Simulation summary

crystal, case, functional, remark, result
amorphous SiO2 with 4.1 OH per nm², "reaction O-H* + Co(iPr-amd)2 → O-Co(iPr-amd)* + HiPr-amd (Co(iPr-amd)2 = bis(N,N'-diisopropylacetamidinato)cobalt) at a full inhibitor layer of (dimethylamino)trimethylsilane (bound by SiMe3(NMe2) + H* → SiC3H9* + C2H7N; 2.8 per nm²), 1.45 nm² cell, gas at 10 Pa", transition-state theory on optB88-vdW//r²SCAN+rVV10, "not checked against measurements; a higher saddle may lie on the way; from a constrained structure, not a true saddle; one patch of a glass that a learned potential made; the slab has a lower form; the true top may be higher; with estimated vibrations", "log10 of the net rate per site in s⁻¹, ignoring competing reactions (150 °C) -25.1; log10 of the net rate per site in s⁻¹, ignoring competing reactions (250 °C) -21.7; log10 of the net rate per site in s⁻¹, ignoring competing reactions (350 °C) -19.2"
bare (0001) face of ruthenium, "H2O adsorbed on a full inhibitor layer of 2,2,6,6-tetramethyl-3,5-heptanedione (enol) (bound by Hthd → C11H19O2* + ½ H2; 1.9 per nm²), 1.57 nm² cell", rev-vdW-DF2//r²SCAN+rVV10, r2SCAN+rVV10 missed its lab check on layers' densities and losses; the reference surface relaxed to a lower form, molecular adsorption energy (negative if bound) -1.19 eV
"TiN(111) covered by a complete O layer continuing the N sublattice, with H on one third of the O atoms", "reaction O-H* + Ru(EtCp)2 → O-Ru(EtCp)* + EtCpH (Ru(EtCp)2 = bis(ethylcyclopentadienyl)ruthenium) at a full inhibitor layer of 3-hexyne (bound by hexyne + H* → C6H11*; 3.1 per nm²), 1.62 nm² cell, gas at 10 Pa", transition-state theory on optB88-vdW//r²SCAN+rVV10, "not checked against measurements; from a constrained structure, not a true saddle; the final products' energy is unknown; with estimated vibrations", "log10 of the net rate per site in s⁻¹, ignoring competing reactions (150 °C) -53.4; log10 of the net rate per site in s⁻¹, ignoring competing reactions (250 °C) -43.3; log10 of the net rate per site in s⁻¹, ignoring competing reactions (350 °C) -36.5"
amorphous HfO₂ with 6.7 OH/nm², "reaction C2H6ClOSi* + H* → C2H7ClOSi at a full inhibitor layer of dichlorodimethylsilane (bound by SiMe2Cl2 + H* → SiC2H6Cl* + HCl; 3.3 per nm²), 1.19 nm² cell", transition-state theory on HSE06-D3(BJ)//r²SCAN+rVV10, r2SCAN+rVV10 missed its lab check on layers' densities and losses; one patch of a glass that a learned potential made, Arrhenius activation energy of desorption of the gaseous product (250 °C) 0.98 eV; log10 of the rate constant of desorption of the gaseous product in s⁻¹ (250 °C) 8.9
bare (110) face of tungsten, "reaction Hf(NMe2)4 → C8H23HfN4* + H* (by C-H scission; Hf(NMe2)4 = tetrakis(dimethylamido)hafnium) at a full inhibitor layer of 1-hexene (bound by BuCHCH2 → C6H11* + ½ H2; 3.4 per nm²), less one molecule per cell,, 1.48 nm² cell", r²SCAN+rVV10, -, reacting C-H distance at the transition state 1.69 Å; reacting H-W distance at the transition state 1.82 Å; reacting C-W distance at the transition state 2.64 Å
bare Cu(111), "reaction Co(CO)3(NO) → Co(CO)2(NO)* + CO* at a full inhibitor layer of aniline (bound by aniline → C6H6N* + ½ H2; 5.4 per nm²), 1.48 nm² cell, gas at 10 Pa", transition-state theory on rev-vdW-DF2//r²SCAN+rVV10, "not checked against measurements; a surface atom is drawn up, over an unknown barrier; an unconfirmed saddle; the product can fall back, so it assumes a further step that takes 1 s; with estimated vibrations", "log10 of the net rate per site in s⁻¹, ignoring competing reactions (150 °C) -37.2; log10 of the net rate per site in s⁻¹, ignoring competing reactions (250 °C) -32.6; log10 of the net rate per site in s⁻¹, ignoring competing reactions (350 °C) -29.4"